Computed values

Mg4Nb2O9 (P3); HSEsol (remark: doubtful: it includes the strain energy of another functional's geometry); total energy with respect to the P-3c1-ordered phase: 106.9 meV atom⁻¹